r²SCAN gives an oxygen interstitial defect in GaAs (charge 0, atom: As with 1 O at 1.76 Å and 3 Ga at 2.43 to 2.45 Å, 1.8 Å from the defect) an As Bader charge q (ground state) of 0.17 e and a Bader charge difference Δq of As (defective minus pristine crystal) of 0.84 e.
r²SCAN predicts that As_C at the (111) extrinsic stacking fault in SiC (F-43m) (charge state +1) has an arsenic Bader net charge at the nearest site to the fault plane of -2.03 e, a d_min(As–X) at the site nearest the fault plane, X = any neighboring atom of 2.196 Å, a Q_Bader(As), far from the fault of -2.02 e and a shortest bond length of As in the bulk-like region away from the fault of 2.192 Å.
r²SCAN on r²SCAN+rVV10 geometries predicts that an As atom (bonded to 3 H, and to Ru of the surface) of intact adsorbed AsH3 on clean (0001) surface of ruthenium (surface coverage 0.99 nm⁻²) (remark: at best metastable, as a reacted form is lower) has a ground-state QTAIM charge of As of 0.79 e, a q_Bader(As) with the core hole (hole charge included) of 0.46 e and an adsorbate's uptake of Bader electrons in response to core ionisation (overstates the charge transfer) of 0.74.
r²SCAN predicts that As substituting for Ir at the unstable stacking fault for 1/6[11-2] slip on (111) in Ir (Fm-3m) has an arsenic Bader net charge at the nearest site to the fault plane of 0.33 e, a d_min(As–X) at the site nearest the fault plane, X = any neighboring atom of 2.644 Å, a Q_Bader(As), far from the fault of 0.35 e, a shortest bond length of As in the bulk-like region away from the fault of 2.726 Å and a relaxation volume far from the fault of 1.3 Å³.
r²SCAN predicts that the arsenic–arsenic complex (As_N–As_N) in GaN (charge +2, atom: As with 4 Ga at 2.31 to 2.49 Å and 1 As at 2.55 Å, part of the defect) has an As Bader charge q (ground state) of -0.68 e.
r²SCAN predicts that arsenic on the gallium site in CuAu-I ordered InGaAs2 (P-4m2) (alternating In and Ga (001) planes (real alloy largely random), charge state 0) has an As Bader charge (one atom, 0.0 Å from the defect center) of 0.25 e, an As Bader charge (mean of 4 atoms, 2.6 Å from defect centre) of -0.58 e, an In Bader charge (mean of 2 atoms, 4.1 Å from defect centre) of 0.70 e, a Ga Bader charge (mean of 2 atoms, 4.2 Å from defect centre) of 0.68 e, an In Bader charge (mean of 6 atoms, 4.2 Å from defect centre) of 0.70 e and a Ga Bader charge (mean of 2 atoms, 4.3 Å from defect centre) of 0.67 e.
r²SCAN gives a vacant arsenic site in AlAs (charge -1, atom: As with 4 Al at 2.44 to 2.48 Å, 4.0 Å from the defect) (remark: the vacancy's electrons may be shared out unevenly) an As Bader charge q (ground state) of -1.99 e and a Bader charge difference Δq of As (defective minus pristine crystal) of 0.00 e.
r²SCAN (VASP) gives As substituting for Ge at an intrinsic stacking fault (ISF) on (111) in Ge (Fd-3m) (defect charge 0, associated charge carrier included, high-doping limit) an arsenic Bader net charge at the nearest site to the fault plane of -0.4 e, a minimum As–Ge separation for the site nearest the fault plane of 2.508 Å, an off-center displacement of As at the site closest to the fault plane of 0.01 Å, a Q_Bader(As), far from the fault of -0.4 e, a d_min(As–Ge) far from the fault of 2.506 Å and an off-site shift Δr(As) at a site remote from the fault of 0.00 Å.